First-principles data

| formula | system | theory | remark | result |
|---|---|---|---|---|
| bare AlN(11-20) | reaction B(C2H5)3(g) → B(C2H5)2* + C2H5* (dissociative adsorption; B(C2H5)2 goes to the N atom and C2H5 to the Al atom) at two bonded surface atoms (bare Al and bare N), 1.07 nm² supercell | HSE06-D3(BJ)//r2SCAN+rVV10 | r2SCAN+rVV10 missed its lab check on barriers | activation barrier (from the adsorbed state) 0.58 eV; transition-state energy (relative to the separated reactants) -1.92 eV; reverse barrier 0.43 eV |
| (111) CdF<sub>2</sub> | ligand transfer F* + BCl3 → Cl* + BFCl2, which hands Cl to a top Cd atom (originally bonded to 7 F), 1.50 nm² surface cell | RPBE//r2SCAN+rVV10 | r2SCAN+rVV10 missed its lab check on barriers; a barrierless path may exist; the saddle may be that of another motion | activation barrier (from the adsorbed state) -0.14 eV; transition-state energy (relative to the separated reactants) -0.20 eV; reverse barrier (from the adsorbed products) 0.58 eV |
| Ge(111):H (1 H per top Ge) | etch step (*Ge)SiBr3 → *GeBr + SiBr2(g) (SiBr2 leaving), 1.25 nm² surface cell | HSE06-D3(BJ)//r2SCAN+rVV10 with a ωB97M-V cluster correction | r2SCAN+rVV10 missed its lab check on barriers; the saddle may be that of another motion | activation barrier 1.75 eV; reverse barrier (from the adsorbed products) 0.26 eV; overall barrier (largest rise from any state to a later one, desorption included) 1.98 eV |
| (100) HfF<sub>4</sub> | ligand transfer F* + AlCl(CH3)2 → Cl* + AlF(CH3)2, which hands Cl to a top Hf atom (originally bonded to 6 F; already with 1 Cl in place of as many F), 1.52 nm² surface cell | ωB97M-V//r2SCAN+rVV10 | r2SCAN+rVV10 missed its lab check on barriers; a higher saddle may lie on the way; a lower path may exist; the saddle may be that of another motion | activation barrier (from the adsorbed state) 0.78 eV; transition-state energy (relative to the separated reactants) -1.07 eV; reverse barrier (from the adsorbed products) 0.33 eV; overall barrier (largest rise from any state to a later one, desorption included) 2.11 eV |
| amorphous SiO2 with 4.1 OH per nm² | reaction O-H* + O-GaCl2* → (O)2GaCl* + HCl (later ligand exchange; following O-H* + GaCl3 → O-GaCl2* + HCl; the grafted Ga is bonded to one O and one OH of the surface), 1.45 nm² cell | r2SCAN+rVV10 | this method missed its lab check on barriers; one patch of a glass that a learned potential made | activation barrier 1.44 eV |
| fluorinated monoclinic HfO2(-111), with 18.3 F per nm² | ligand transfer F* + SiCl(CH3)3 → Cl* + SiF(CH3)3, which hands Cl to a top Hf atom (originally bonded to 5 F and 3 O), 1.31 nm² cell | ωB97M-V//r2SCAN+rVV10 | r2SCAN+rVV10 missed its lab check on barriers; a lower path may exist; a surface atom is also pulled from its site; the starting site has a lower form; the surface is metastable, as it has a lower form | activation barrier (from the adsorbed state) 1.49 eV; transition-state energy (relative to the separated reactants) 0.84 eV; reverse barrier (from the adsorbed products) 0.68 eV; overall barrier (largest rise from any state to a later one, desorption included) 1.49 eV |
| hydroxylated α-Al2O3(0001), with 15.3 bridging OH per nm² | reaction O-H* + VO(OiPr)3 → O-VO(OiPr)2* + iPrOH (first ligand exchange), 1.37 nm² cell | rev-vdW-DF2//r2SCAN+rVV10 | r2SCAN+rVV10 missed its lab check on barriers | activation barrier (from the adsorbed state) 0.98 eV; transition-state energy (relative to the separated reactants) -0.35 eV; reverse barrier (from the adsorbed products) 0.38 eV; overall barrier (largest rise from any state to a later one, desorption included) 0.98 eV |
| otherwise clean GaAs(111)A-(2×2) | reaction H2(g) + CH3* → H* + CH4(g) (exchange with a surface group; the molecule's H atom bonds to the surface group's C atom, and the rest of the molecule stays on the surface) at a surface Ga atom, co-adsorbed H on an adjacent As, slab supercell with 1.66 nm² surface area per side | RPBE//r2SCAN+rVV10 | not checked against measurements | activation barrier (from the adsorbed state) 1.58 eV; transition-state energy (relative to the separated reactants) 1.62 eV; reverse barrier (from the adsorbed products) 2.01 eV; overall barrier (largest rise from any state to a later one, desorption included) 1.62 eV |